According to RPBE, the Al adatom on Al/Sc-terminated C15 Al2Sc(110) (ideal cut, lowest-energy termination) (remark: not checked against measurements; uses lower magnetic states in which it wasn't relaxed; this ideal face wouldn't be stable in equilibrium) has an effective formation energy at 300 °C relative to the stoichiometric bulk crystal of -0.09 eV. According to DFT (r2SCAN), Si_Mo-V_Mo pair in pentamolybdenum trisilicide (Mo5Si3) (I4/mcm, #140) (remark: this method missed its lab check on diffusion in compounds) has an effective formation energy at 300 °C and exact stoichiometry of 3.03 eV. According to DFT-PBEsol, an Al_i center in zirconium trialuminide (Al3Zr) (Pm-3m, #221) (remark: not checked against measurements) has an effective formation energy at 300 °C and exact stoichiometry of 3.49 eV. According to DFT (r2SCAN), the Rh adatom on the Rh/Si-terminated (100) surface of B20 RhSi (ideal cut, lowest-energy termination) (remark: not checked against measurements) has an effective formation energy at 300 °C relative to the stoichiometric bulk crystal of 1.15 eV. At the DFT-PBEsol level, a V_Ti center in titanium trialuminide (Al3Ti) (I4/mmm, #139) (D022 structure) (remark: the same calculation in r2SCAN missed its lab check on diffusion in compounds) shows an effective formation energy at 300 °C and exact stoichiometry of 1.47 eV. At the RPBE level, the Si adatom on Si-terminated A15 Mo3Si(110) (ideal cut, lowest-energy termination) (remark: not checked against measurements; uses lower magnetic states in which it wasn't relaxed) shows an effective formation energy at 300 °C relative to the stoichiometric bulk crystal of 0.37 eV. According to DFT (r2SCAN), an adsorbed silicon atom on the Nb/Si-terminated (11-20) facet of NbSi2 in the C40 structure (ideal cut, lowest-energy termination) (remark: not checked against measurements; this ideal face wouldn't be stable in equilibrium) has an effective formation energy at 300 °C relative to the stoichiometric bulk crystal of -0.49 eV. According to DFT-PBEsol, the Al adatom on Al-terminated A15 Mo3Al(210) (ideal cut, lowest-energy termination) (remark: not checked against measurements; this ideal face wouldn't be stable in equilibrium) has an effective formation energy at 300 °C relative to the stoichiometric bulk crystal of -1.06 eV. At the DFT-PBEsol level, Ru_Si-V_Si pair in Ru2Si (Pnma, #62) (remark: the same calculation in r2SCAN missed its lab check on diffusion in compounds; its lowest form is Ru vacancy plus 2 × Ru on Si's site) shows an effective formation energy at 300 °C and exact stoichiometry of 3.28 eV. At the RPBE level, the Sc vacancy on Al-terminated L12 Al3Sc(210) (ideal cut, lowest-energy termination) (remark: not checked against measurements; its lowest form is Al vacancy plus Sc vacancy plus Al adatom; a lower form of the defect may exist; this ideal face wouldn't be stable in equilibrium) shows an effective formation energy at 300 °C relative to the stoichiometric bulk crystal of 0.57 eV. According to DFT (r2SCAN), the Si vacancy on Ni/Si-terminated δ-Ni2Si(001) (ideal cut, lowest-energy termination) (remark: not checked against measurements; its lowest form is Si vacancy plus Ni vacancy plus Ni adatom; a lower form of the defect may exist; may not be converged with the cell's size; this ideal face wouldn't be stable in equilibrium) has an effective formation energy at 300 °C relative to the stoichiometric bulk crystal of -0.09 eV. At the DFT (r2SCAN) level, a Rh_i center in rhodium aluminide (RhAl) (Pm-3m, #221) (remark: not checked against measurements) shows an effective formation energy at 300 °C and exact stoichiometry of 7.44 eV. According to RPBE, Lu-Si divacancy in LuSi (Cmcm) (remark: the same calculation in r2SCAN missed its lab check on diffusion in compounds) has an effective formation energy at 300 °C and exact stoichiometry of 3.05 eV. According to DFT (r2SCAN), Si on Ta's site paired with one Ta vacancy in Ta2Si (I4/mcm) (remark: this method missed its lab check on diffusion in compounds) has an effective formation energy at 300 °C and exact stoichiometry of 4.72 eV. According to DFT (r2SCAN), the Cu vacancy on Al/Cu-terminated D513 Cu2Al3(10-10) (ideal cut, lowest-energy termination) (remark: not checked against measurements; its lowest form is Cu vacancy plus Al on Cu's site plus Cu on Al's site; this ideal face wouldn't be stable in equilibrium) has an effective formation energy at 300 °C relative to the stoichiometric bulk crystal of -0.14 eV. According to RPBE, Al_Ni-V_Ni pair in Al3Ni5 (Cmmm, #65) (with the a axis shorter than b) (remark: the same calculation in r2SCAN missed its lab check on diffusion in compounds) has an effective formation energy at 300 °C and exact stoichiometry of 1.30 eV.